surface-hydroxylated anatase TiO2(001) (4.7 OH_t/nm²), C atom (bonded to 2 H, N and C; one of 2 alike) of intact adsorbed trimethyl(pyrrolidino)silane, surface concentration Γ = 0.78 nm⁻² / r2SCAN on r2SCAN+rVV10 geometries (remark: the real surface's full reconstruction is left out; at best metastable, as a reacted form is lower) / ground-state Bader charge of C 0.36 e / Bader charge on C in the core-hole state, including the charge of the hole -0.79 e / adsorbate's uptake of Bader electrons in response to core ionisation (overstates the charge transfer) 0.13 / highest minus lowest initial-state C 1s core-level shift (CLS) among like atoms 0.10 eV
gas-phase ligand exchange Ni(acac)2 + AlH(CH3)2 → NiH(acac) + Al(acac)(CH3)2, acac: acetylacetonate / PBE0-D3(BJ)//ωB97X-D3(BJ) (remark: not checked against measurements; a ground state's spin is unsure) / enthalpy of the transition state at 298 K relative to the separated reactants for step 2 of 2 on the triplet pathway -116.8 kJ mol⁻¹
SiH2Cl2 adsorbate on a GaN(10-10) slab whose top Ga each carry one F and whose top N each carry one H, coverage 1.01 per nm², reacted: split into SiH2FCl (with F from the surface, unbound) and Cl (on Ga), 1 Si-Cl bond opened / ωB97M-V//r2SCAN+rVV10 (remark: not checked against measurements; other products may be lower) / reactive adsorption energy E_ads vs. gas-phase adsorbate (more negative = stronger binding) -1.43 eV
Nb4N3 [I4/mmm, tetragonal], solute Cd atoms, element-rich limits at μi = μi(pure element) or where a vacancy formation energy reaches zero, other compounds neglected / RPBE on r2SCAN geometries (remark: not checked against measurements) / equilibrium Ea for interstitial diffusion from the ground-state site, Nb-rich 6.59 eV / equilibrium Ea for interstitial diffusion from the ground-state site, N-rich 7.96 eV
Si0.5Ge0.5(100)-2×1 with 1 ML of H (one on every dimer atom), Cl atom (in Cl3Zr; bonded to Zr; one of 3 alike) of the adsorbed product of the step Si-H* + ZrCl4 → Si-ZrCl3* + HCl, surface concentration Γ = 0.82 nm⁻² / r2SCAN+rVV10 (remark: one random arrangement of the alloy; the product may have lower forms) / Cl-Zr bond distance 2.33 Å / height above the topmost non-hydrogen atom of the adsorbate-free surface 2.3 Å
In-Ga-Zn oxide (amorphous, 2:3:1 metal atomic ratio), O atom (bonded to 2 In and 1 Ga; 3.94 Å from the defect) at interstitial H (charge -1; as H on metal; nearest metals In at 1.9 Å, In at 1.9 Å, In at 2.8 Å, Ga at 3.0 Å and Ga at 3.1 Å) / DFT-r2SCAN (remark: not checked against measurements; a learned potential made the glass; usually not the lowest form at this charge; includes a lasting rearrangement of the glass; without the cell's charged background, about 0.2 eV higher per unit of positive charge; with the core hole its sign may differ) / initial-state chemical shift of the O 1s binding energy from its mean in the defect-free film -0.95 eV / initial-state ΔBE(O 1s) vs. the same atom without the defect -0.77 eV
adsorbate-free W(110), band of the rock of CH3 bonded to C (mixed with the twist of CH2 bonded to C and S; the higher in wavenumber of 2 such; one mode per cell) at the reacting site after the step EtSH → SEt* + H* (EtSH dissociates at a bond to H), cell covering 1.1 square nanometres / r2SCAN+rVV10 (remark: such values missed their lab check in r2SCAN+rVV10; the product may have lower forms) / harmonic frequency 1247 1/cm / harmonic wavenumber ν̃ of the deuterated analogue (D instead of H) 975 1/cm
amorphous-phase Sc2O3, one He atom, at one cell's bottleneck, in a ring of 4 Sc and 4 O atoms, centred 1.51 Å from the nearest atom of the undisturbed glass, closest contact He to Sc 2.15 Å / rev-vdW-DF2 on r2SCAN+rVV10 geometries (remark: not checked against measurements; a learned potential made the glass; bonds of the glass change; a lower path may be missing) / permeation activation energy EP (maximum along the most favorable pathway through the glass, measured from the free gas) 1.87 eV / percolation barrier for diffusion through the glass, measured from the deepest site 1.58 eV
a-GaZnO (Ga:Zn = 5:1), Zn atom (bonded to 4 O; 3.58 Å from the defect) at an O vacancy holding one H (charge -1; as H on metal; the missing O was bonded to 3 Ga; nearest metals Ga at 1.6 Å, Ga at 1.7 Å, Ga at 2.2 Å, Ga at 3.2 Å and Ga at 3.3 Å) / DFT-r2SCAN (remark: not checked against measurements; a learned potential made the glass; metals trap two of the electrons; without the cell's charged background, about 0.2 eV higher per unit of positive charge; with the core hole its sign may differ) / initial-state chemical shift of the Zn 1s binding energy from its mean in the defect-free film 0.44 eV / initial-state ΔBE(Zn 1s) vs. the same atom without the defect 0.04 eV
IrCl(CO)3 adsorbed on Ir(111) precovered with 21.3 B per nm², 1.03 nm² cell / rev-vdW-DF2 (remark: the surface itself rearranges; an adsorbed state may be short-lived; the search may have missed a lower arrangement of the layer) / d(Ir_ads–B_surf), shortest 2.19 Å / d(C_ads–B_surf), shortest 1.55 Å / d(O_ads–B_surf), shortest 1.45 Å / longest Ir–C bond in the adsorbed species 2.03 Å / longest C–O bond in the adsorbed species 1.32 Å / length of the Ir–Cl bond in the adsorbed state 2.48 Å
Re_3 cluster supported on a WS2 monolayer / r2SCAN+rVV10 (remark: this method missed its lab check; reactions weren't searched for, so a lower one may exist) / energy of a surface-bond-breaking form relative to the ground-state intact form -0.54 eV
reaction Al(iPr-amd)Cl2* → Al(iPr-amd)Cl* + Cl* on Al/Cu-terminated η2-CuAl(001) (axes b < c < a), iPr-amd: N,N'-diisopropylacetamidinate / harmonic transition-state theory on r2SCAN+rVV10//rev-vdW-DF2 (remark: the same calculation in rev-vdW-DF2 missed its lab check on barriers) / log10 of the forward rate constant in s⁻¹ at 200 °C 12.2 / log10 of the forward rate constant in s⁻¹ at 300 °C 12.3 / log10 of the forward rate constant in s⁻¹ at 400 °C 12.3 / log10 of the reverse rate constant in s⁻¹ at 300 °C, per site at unit coverages 9.3 / log10 of the reaction probability per incident gas molecule at 300 °C 0.0